Simulation summary

## clean Ru(0001), reaction [C5H6O2]H* + Hf(MeCp)2Me(OMe) → [C5H6O2]Hf(MeCp)2(OMe)* + CH4 (Hf(MeCp)2Me(OMe) = methoxo(methyl)bis(methylcyclopentadienyl)hafnium) at a full inhibitor layer of acetylacetone (enol) (bound by Hacac → C5H7O2* + ½ H2; 2.5 per nm²), less one molecule per cell,, in-plane cell area 1.57 nm²
rev-vdW-DF2//r²SCAN+rVV10 results
remark: not checked against measurements
transition-state level, with the zero of energy at the separated reactants: 0.53 eV
barrier height measured from the adsorbed state: 1.51 eV
adsorbed-product state energy with respect to the isolated reactants: -2.03 eV
ΔE$_{r}$ for non-interacting reactants going to non-interacting products: -1.87 eV

## gaseous NbOBr3, name: tribromooxoniobium
binary-encounter-Bethe (BEB) theory on Hartree-Fock orbitals with an ωB97M-V threshold results
remark: not checked against measurements; Hartree-Fock's electronic state may differ from DFT's
k$_{iz}$ (Maxwellian, T$_{e}$ = 2 eV): 2.6e-16 m³/s
k$_{iz}$ (Maxwellian, T$_{e}$ = 3 eV): 2.7e-15 m³/s
k$_{iz}$ (Maxwellian, T$_{e}$ = 5 eV): 2e-14 m³/s
k$_{iz}$ (Maxwellian, T$_{e}$ = 10 eV): 1.1e-13 m³/s

## isolated neutral K–Sr atom pair, best candidate found for the electronic ground state
scalar-relativistic r²SCAN results
splitting between the two lowest-energy electron configurations found (R = 1.5 Å): 0.09 eV
splitting between the two lowest-energy electron configurations found (R = 1.6 Å): 0.01 eV
splitting between the two lowest-energy electron configurations found (R = 1.8 Å): 0.10 eV
splitting between the two lowest-energy electron configurations found (R = 2 Å): 0.20 eV
splitting between the two lowest-energy electron configurations found (R = 2.2 Å): 0.33 eV
splitting between the two lowest-energy electron configurations found (R = 2.4 Å): 0.38 eV

## CCCCC* → CCC* + C2* on Al/Ir-terminated IrAl(110)
harmonic transition-state theory on optB88-vdW//rev-vdW-DF2 results
remark: the same calculation in rev-vdW-DF2 missed its lab check on barriers
log10 of the rate constant of the forward reaction in s⁻¹ at 200 °C: -0.8
log10 of the rate constant of the forward reaction in s⁻¹ at 300 °C: 1.5
log10 of the rate constant of the forward reaction in s⁻¹ at 400 °C: 3.1
lg(k$_{rev}$/s⁻¹) at 300 °C, site-normalised, unit coverages: 1.3

## wurtzite AlN in P63mc, interstitial N, charge +1, spin 1, about Cs symmetry, nucleus: Al with 4 N at 1.86 to 1.90 Å, 4.43 Å from the atom with the most spin, mean of 2 alike
r²SCAN on HSE06 geometries results
²⁷Al nuclear quadrupole coupling constant (NQCC): -2.57 MHz
local spin population from Voronoi analysis: 0.004 electrons

## α-cristobalite SiO$_{2}$(101) at a single-silanol coverage of 4.9 groups/nm², etch step (*O)3Ti(OH) + HF(g) → (*O)3TiF + H2O(g) (HF replacing OH; Ti in place of the reacting Si atom), A$_{cell}$ = 1.63 nm²
HSE06-D3(BJ)//r²SCAN+rVV10 with a CCSD(T) cluster correction results
remark: r2SCAN+rVV10 missed its lab check on barriers; a higher saddle may lie on the way; the saddle covers only a later part of the step; the saddle covers only part of the step
reverse activation energy relative to the adsorbed products: 0.19 eV

## TiSi$_{2}$(001) (Strukturbericht C54, clean surface), surface Si atom (bonded to 2 Si and 4 Ti, and to Hf of the adsorbate; level with the adsorbate-free surface's top heavy atom) beside intact adsorbed HfCp(NMe2)3, coverage 0.64 × 10¹⁴ cm⁻²
r²SCAN ΔSCF on r²SCAN+rVV10 geometries results
remark: its lab check passed, but had no case like this; the thin slab distorts; the surface is metastable, as it has a lower form; partly dissociated, with a bond stretched by over 18%
Si 2p3/2 XPS peak position on a Fermi-referenced binding-energy scale calibrated with one measured line: 98.86 eV
Si 2p3/2 chemical shift referenced to the substrate's own Si 2p3/2 line: -0.11 eV
initial-state contribution to the Si 2p3/2 core-level shift relative to the substrate peak: -0.01 eV
final-state term of ΔE$_{B}$(Si 2p3/2) relative to the substrate peak: -0.10 eV

## SiH4 adsorbed on bare Al(111), coverage 0.91 per nm², intact
r²SCAN+rVV10 results
remark: this method missed its lab check
energy of adsorption, negative when adsorption is favorable: -0.19 eV